| Compound | Symmetry | Case | Functional | Remark | Result |
|---|---|---|---|---|---|
| amorphous indium gallium zinc oxide with an atomic ratio of In:Ga:Zn = 3:1:1 | - | O atom (of a hydroxyl; neighbours Zn at 1.96 Å (which has 4 O), Zn at 2.06 Å (4 O), In at 2.22 Å (6 O); H at 0.984 Å; 0.98 Å from the defect) at interstitial H (charge +1; as a hydroxyl; nearest metals Zn at 2.4 Å, Zn at 2.4 Å, In at 2.7 Å, In at 2.9 Å and Ga at 3.0 Å) | r2SCAN ΔSCF | a learned potential made the glass; without the cell's charged background, about 0.2 eV higher per unit of positive charge | core-electron binding energy shift ΔCEBE of O 1s from the O mean in the defect-free film 1.54 eV |
| hexagonal La2O3 | P-3m1 | Sr on La's site next to interstitial H, charge 0, atom: O with 3 La at 2.34 to 2.42 Å and 1 Sr at 2.44 Å, 2.4 Å from the defect | PBEsol ΔSCF on r2SCAN geometries | such values missed their lab check | O 1s binding energy shift with respect to the corresponding site in the pristine bulk -0.15 eV; O 1s core-level binding energy shift relative to the average over O sites in the perfect crystal -0.02 eV |
| monoclinic hafnium dioxide | P21/c | Ba-for-Hf substitution complexed with a Ba-for-Hf substitution, charge 0, on the O site with 3 Hf at 2.04 to 2.14 Å, atom: O with 1 O at 1.46 Å, 2 Hf at 2.04 to 2.64 Å and 2 Ba at 2.59 to 2.65 Å, part of the defect | r2SCAN ΔSCF | such values missed their lab check | O 1s core-level binding energy shift relative to the average over O sites in the perfect crystal 2.41 eV; initial-state contribution to the O 1s core-level shift relative to the average over O sites in the perfect crystal 2.29 eV; screening contribution to the O 1s binding-energy shift vs. the oxygen site average in the pristine crystal 0.12 eV |
| hexagonal boron nitride | - | O-for-N substitution complexed with a B-on-N antisite defect, at the measured lattice, charge -1, atom: O with 3 B at 1.44 to 1.59 Å, part of the defect | HSE06 ΔSCF on r2SCAN geometries | such values missed their lab check | O 1s core-level binding energy shift relative to substitutional O on the N site in charge state +1 -2.59 eV |
| amorphous indium gallium zinc oxide with an atomic ratio of In:Ga:Zn = 2:3:1 | - | O atom (neighbours Ga at 2.01 Å (which has 4 O), Zn at 2.07 Å (4 O), In at 2.18 Å (4 O), In at 2.25 Å (6 O); 1.93 Å from the defect) at an O vacancy with one H 4.2 Å away (charge -1; as H on metal; the missing O was bonded to 2 In and 2 Ga; the metals nearest to the vacant site are In at 1.6 Å, Zn at 1.8 Å, Ga at 1.9 Å, Ga at 3.1 Å and Ga at 3.6 Å) | r2SCAN ΔSCF | not checked against measurements; a learned potential made the glass; it may ionize in a larger cell; metals trap two of the electrons, and in HSE06 such forms are almost never as stable as charge +1; without the cell's charged background, about 0.2 eV higher per unit of positive charge | core-electron binding energy shift ΔCEBE of O 1s from the O mean in the defect-free film -1.08 eV |
| metal-insulator-metal stack (amorphous Al2O3, Mo(110) electrodes, O excess of 6.2 atoms/nm²) | - | O atom (bonded to 3 Al at 1.76 to 1.94 Å; 2.7 Å from the defect's centre; 3.6 Å into the amorphous Al2O3 from the electrode's outer plane) at interstitial Cl (2.2 Å into the amorphous Al2O3 from the electrode's outer plane) in a stack | PBEsol ΔSCF on r2SCAN geometries | atoms' shifts narrowly missed their lab check; one small model of the interface; the stack has a lower, rebuilt form; includes a wider rearrangement of the stack | XPS binding-energy shift of O 1s from the same atom's defect-free value -0.80 eV; O 1s core-level shift in the initial-state approximation, with respect to the same atom in the absence of the defect -1.02 eV; final-state (screening) contribution to the O 1s binding energy shift relative to the same atom in the defect-free structure 0.22 eV |
| TiN(001)/m-ZrO2(010)/TiN(001) stack with 5.5 extra O atoms per nm² | - | O atom (bonded to 1 Mg at 1.99 Å and 2 Zr at 2.00 to 2.05 Å; bonded to the added Mg; 4.2 Å into the monoclinic ZrO2(010) from the electrode's outer plane) at Mg on Zr's site (3.2 Å into the monoclinic ZrO2(010) from the electrode's outer plane) in a stack | r2SCAN ΔSCF | atoms' shifts narrowly missed their lab check; one small model of the interface; includes a wider rearrangement of the stack; the shift's zero is unsure by a few tenths of an eV | O 1s binding energy shift referenced to the average in defect-free monoclinic ZrO2(010) at 3–5.5 Å from the metal -0.67 eV |
| amorphous indium gallium oxide with an atomic In:Ga ratio of 1:1 | - | O atom (neighbours Ga at 1.88 Å (which has 4 O), Ga at 1.89 Å (5 O), Ga at 1.92 Å (4 O); 2.36 Å from the defect) at interstitial H (charge -1; as H on metal; nearest metals Ga at 1.7 Å, Ga at 2.0 Å, In at 3.1 Å, In at 3.1 Å and In at 3.3 Å) | HSE06 ΔSCF on r2SCAN geometries | not checked against measurements; a learned potential made the glass; usually not the lowest form at this charge; without the cell's charged background, about 0.2 eV higher per unit of positive charge | core-electron binding energy shift ΔCEBE of O 1s from the O mean in the defect-free film 0.34 eV |